First-principles data

A C atom (in C2H5S; bonded to 3 H and C) of the adsorbed product of the step OH* + EtSH → SEt* + H2O on hydroxylated hexagonal La2O3(0001) surface at a coverage of 10.0 OH nm⁻² (0.83 nm⁻² coverage) was studied in r2SCAN on r2SCAN+rVV10 geometries (remark: one of several forms of this termination; the surface is metastable, as it has a lower form; the product may have lower forms; a little less sure, as it converged slowly), where its final-state partial charge on C from Bader analysis, including the charge of the core hole equals -1.07 e and its adsorbate Bader electron gain in the core-hole state (overstates charge transfer) equals 0.12.
Within r2SCAN on r2SCAN+rVV10 geometries, intact adsorbed O2 on bare Rh(111) (coverage 1.01 per nm²) is found to have a surface work function in the presence of the adsorbate of 5.48 eV.
The etch step (*O)3SiF + HBr(g) → (*O)2SiBrF + *OH (HBr breaking the Si-O back bond) on (101)-oriented α-cristobalite SiO2 with 4.9 single surface silanol groups per square nanometer (lateral cell size: 1.63 nm²) was studied in transition-state theory on rev-vdW-DF2//r2SCAN+rVV10 (remark: r2SCAN+rVV10 missed its lab check on barriers), where its log10 of the elementary-step rate per free surface site in s⁻¹ from the gas at p = 1 Torr and T = 25 °C equals -16.7, its log10 of the elementary-step rate per free surface site in s⁻¹ from the gas at p = 1 Torr and T = 250 °C equals -8.6, its log10 of the elementary-step rate per free surface site in s⁻¹ from the gas at p = 1 Torr and T = 600 °C equals -4.3, its log10 of the rate constant in s⁻¹ for passage from the adsorbed state through the TS at 25 °C equals -10.9, its log10 of the rate constant in s⁻¹ for passage from the adsorbed state through the TS at 250 °C equals -1.1 and its log10 of the rate constant in s⁻¹ for passage from the adsorbed state through the TS at 600 °C equals 4.1.
Substitutional Y on the Si site (YSi) in β-trisilicon tetranitride (charge -2, spin 1/2, about Cs symmetry, nucleus: Si with 4 N at 1.62 to 1.76 Å, 3.07 Å from the atom with the most spin, mean of 2 alike) was studied in hybrid DFT (HSE06) (remark: this charge is never the stable one; the isotropic part lacks core polarization), where its smallest-magnitude principal value of the ²⁹Si hyperfine tensor equals -56.5 MHz, its middle principal silicon-29 HFC value by magnitude equals -56.6 MHz and its ²⁹Si HF tensor principal value A_ii (largest in magnitude) equals -64.3 MHz.
sulfur at the coincidence-lattice interface between Cu(111) and the C-terminated (-1-1-1) face of cubic 3C-SiC (Γ = 1/0.72 atoms/nm², 13:9 interface supercell, twisted by 13.9°, SiC lattice strained -1.4% and -1.4%) was studied in DFT-PBEsol (remark: the same calculation in r2SCAN missed its lab check; an idealized interface, with no sites tried inside the SiC; includes a transfer of charge that parted faces wouldn't have), where its change in Griffith work of interfacial separation per solute atom (Rice-Wang, negative if embrittling), solute on the SiC fracture surface equals -1.11 eV.
LaPd2As2 (I4/mmm) (r2SCAN structure) was studied in r2SCAN + SOC, where its Fermi velocity averaged over the Fermi surface equals 6.53 ×10⁵ m/s.
Within r2SCAN+rVV10, a C atom (in C2H5N; bonded to 2 H and N, and to Ru of the surface) of reacted Ta(NMe2)5 (split into C8H24N4Ta (on Al and Ru), C2H5N (on Al and Ru) and H (on Ru)) on bare RuAl(110) (coverage 1.00 per nm²) (remark: other products may be lower) is found to have a minimum C–H bond length of 1.08 Å, a C-H bond length (max) of 1.09 Å, a d_C-N of 1.39 Å, a C(adsorbate)-Ru(surface) bond distance of 2.12 Å and a perpendicular height above the outermost heavy atom of the adsorbate-free substrate of 2.1 Å.
the Σ3 (55-1)/(117)[1-10] asymmetric tilt grain boundary in rock-salt TiC was studied in DFT (r2SCAN) (remark: not checked against measurements), where its GBE equals 2.083 J m-2 and its V_xs/A equals 0.25 Å.
Ca on Si's site in diamond cubic Si (Fd-3m) (charge +1, 1 unpaired electron, Ca relaxed off the site) was studied in DFT (r2SCAN) (remark: rough, as its spin state depends on the k-points; its structure depends on the supercell's size), where its length of each of the 2 shortest Ca–Si contacts, counting neighbors of Ca and of its unrelaxed position equals 2.78 Å and its d(Ca–Si) for the 3rd–4th closest Si atoms among the neighbours of Ca and of its original site equals 2.95 Å.
Within PBE0-D3(BJ)//ωB97X-D3(BJ), dissociative electron ionisation of an isolated RuCl2Br molecule into RuClBr⁺, atomic chlorine and 2 outgoing electrons (remark: not checked against measurements) is found to have a thermochemical onset at 0 K of 11.97 eV.
C on O's site in β-Ga2O3 (C2/m) (on the O site with 3 Ga neighbours at a mean 1.91 Å, net spin 0 μB at charge +4 and 1 μB at charge +3, in a metastable form at charge +4) was studied in HISS (remark: it has rearranged away from the named sites; one charge is never the lowest (negative U); an unsure charge correction), where its mass-weighted lattice relaxation ΔQ between the +4 and +3 charge states equals 3.06 amu^½ Å and its ΔR_max between charge states +4 and +3 equals 0.20 Å.
Within RPBE//rev-vdW-DF2, the reaction CCC(C)CCHC(C)O* → CCC(C)CCHCO* + C* on Ru(10-11) (remark: not checked against measurements) is found to have a ΔE of reaction with adsorbates at infinite separation of -0.24 eV.
Within ωB97M-V/SMD//B3LYP-D4, the aqueous cleavage of the Hf-O bond of HfF3-OSi(OH)3 (a cluster model of a silicate of Hf) by HCl (3 further explicit waters, etchant at 1 mol/L, its parts already together, a path on which the metal first binds the new group) (remark: this method missed its lab check; includes the metal's uptake of water; the metal may hold too few waters; forms with a further bridge, which can be much lower, were left out) is found to have an electronic energy change on forming the reactant complex from the isolated reactants of -132.6 kJ/mol, an electronic energy of TS1 (Hf–Cl bond formation) relative to the isolated reactants of -111.5 kJ/mol, an electronic energy, with respect to the isolated reactants, of the intermediate with the bond unbroken and a new group other than H2O bound to the metal centre of -137.1 kJ/mol, a ΔE_elec of the Hf–O bond-breaking transition state TS2 vs. separated reactants of -121.9 kJ/mol and an electronic energy change from the isolated reactants to the product complex of -145.9 kJ/mol.
Within TASK on r2SCAN geometries, As-doped Ge (Fd-3m, 8.1×10²⁰ cm⁻³, 1.85 at.% substitutional As) (periodic neutral impurities, r2SCAN lattice of the undoped host, spin-orbit coupling neglected, conduction band minimum taken at the L point) (remark: the same calculation in HSE06 missed its lab check; the sampled k-points may miss some valleys) is found to have an optical effective mass of electrons m*_opt of 0.174 m₀ and an unscreened Drude plasma energy of 2.53 eV.
An O atom (bonded to 4 Hf at 2.09 to 2.43 Å; 2.6 Å from the defect's centre; 3.0 Å into the amorphous HfO2 from the interface) at an O dangling bond (backed by two Hf) (charge -1; 1.2 Å into the amorphous HfO2 from the interface) in a stack of amorphous HfO2/monolayer MoS2 stack was studied in PBEsol ΔSCF on HSE06+D3(BJ) geometries (remark: atoms' shifts narrowly missed their lab check; one small model of the interface), where its change in the same atom's O 1s binding energy on introducing the defect equals -0.39 eV, its initial-state O 1s binding energy shift relative to the same atom in the defect-free structure equals -0.41 eV and its final-state relaxation contribution to the O 1s BE shift vs. the same atom with no defect equals 0.02 eV.
the reaction cyclo[CH2CH2CH2CHCH]* → cyclo[CH2CH2CHCHCH]* + H* on Si-terminated C49-TiSi2(021) (axes a < c < b) was studied in r2SCAN+rVV10//rev-vdW-DF2 (remark: the same calculation in rev-vdW-DF2 missed its lab check), where its activation barrier relative to the adsorbed reactant equals 1.35 eV and its energy of the activated complex relative to the reactant in the gas phase equals -0.10 eV.
a slab model of the orthorhombic Pca21 ZrO2 (001) surface (free-standing, 8 cation layers) (P ∥ c, F⁻(ads) on the P+ face and substitutional F_O on the P− face, 1 of each per 27 Å² cell) was studied in HSE06 on r2SCAN+rVV10 geometries (remark: not checked against measurements; the k-mesh can miss a band edge), where its E_vac − E_CBM(bulk) at the positive polar face equals 1.88 eV and its bulk-based EA of the negatively polarized surface equals 2.73 eV.
A C atom (bonded to 3 H and C) of intact adsorbed acetic acid on Mo(110), with half a layer of O in threefold hollows (2×1) (coverage 0.89 per nm²) was studied in r2SCAN ΔSCF on r2SCAN+rVV10 geometries (remark: not checked against measurements), where its chemical shift of the carbon 1s binding energy relative to C with 3 H and one C as neighbours in AcOH vapour after adding the work function of the surface without adsorbate equals -0.58 eV, its C 1s XPS shift, initial-state part (ref. C bonded to 3 H and 1 C in AcOH gas, Φ of adsorbate-free surface added) equals 1.38 eV and its screening contribution to the C 1s binding energy shift with respect to C bound to 3 H and C in gaseous AcOH (adsorbate-free surface work function added) equals -1.96 eV.
the gas-phase dissociation AlH2(tBu)⁺ → AlH2 + tBu⁺ was studied in ωB97M-V//ωB97X-D3(BJ) (remark: not checked against measurements), where its dissociation energy (T = 0 K) equals 1.53 eV.
Within r2SCAN ΔSCF, substitutional F on the O site neighboring substitutional Ga on the Hf site (FO–GaHf) in ordered Hf0.5Zr0.5O2 (Pc) (polar orthorhombic phase, Hf and Zr in alternate (001) planes, charge 0, on the O site with 2 Hf at 2.04 to 2.13 Å and 1 Zr at 2.17 Å, atom: Hf with 1 F at 2.07 Å and 6 O at 2.09 to 2.23 Å, 2.1 Å from the defect) (remark: such values missed their lab check, which had only other elements; the frozen core may make Hf's shifts 10 to 20% too large) is found to have a Hf 4f BE shift vs. pristine crystal of 0.26 eV, a Hf 4f initial-state CLS vs. defect-free bulk of 0.22 eV and a ΔE_B(Hf 4f) due to final-state effects (vs. the pristine host) of 0.04 eV.
Within DFT (LDA), tetragonal P42/nmc HfO2 with Sn substituting 6.25% of the cations (ε_xx = ε_yy = -2% referred to the polar phase's (111) plane, this phase's own lowest-energy orientation, one SQS realization, Hf30Sn2O64) (remark: not checked against measurements; the tetragonal cell is distorted, and is tetragonal only on average) is found to have a short lattice constant of the pseudocubic cell of 5.057 Å, an intermediate pseudocubic lattice parameter of 5.060 Å and a longest cell edge in the pseudocubic setting of 5.195 Å.
Within RPBE on rescaled r2SCAN geometries, the Ru-N pair (Ru on Cu's site and interstitial N) in Cu (Fm-3m) (108-site supercell) (remark: not checked against measurements; only an order of magnitude, with no vibrational entropy) is found to have a common logarithm of the equilibrium pair formation constant at 100 °C (pairs over the product of unbound solutes, each normalised per host atom, at infinite dilution) of 9.5 and a common logarithm of the equilibrium pair formation constant at 400 °C (pairs over the product of unbound solutes, each normalised per host atom, at infinite dilution) of 5.6.
Within r2SCAN-D4/SMD//B3LYP-D4, the Si-Si bond oxidation step with HO2⁻(aq) for SiH(OH)-Si on a (100)-like edge of a ten-atom cage cluster cut from bulk Si and terminated with H (3 more waters included explicitly, 1 mol dm⁻³ etchant, oxidation proceeds stepwise) (remark: this method missed its lab check; the change with temperature is unreliable) is found to have a log₁₀(k_TST/s⁻¹) per bond (80 °C, [etchant] = 1 M) of 6.9.
a-InGaZnO (In:Ga:Zn = 1:3:2) with one O atom replaced by F was studied in DFT (r2SCAN) (remark: a learned potential made the glass; not checked against measurements; some of its traps are shallow in r2SCAN, and may ionise in a larger cell), where its site-to-site standard deviation of the +1/-1 thermodynamic transition level equals 0.16 eV.